MACE-MPA-0 (machine-learned potential) predicts that rocksalt ScSb (Fm-3m, No. 225) ((110) biaxial strain, ε = +1%) (remark: without LO-TO splitting) has a highest optical phonon frequency at Γ of 195 cm^-1.
DFT (PBEsol) predicts that Au<sub>2</sub>AgSn (P-6m2, No. 187) has a calculated band gap of 0.00 eV.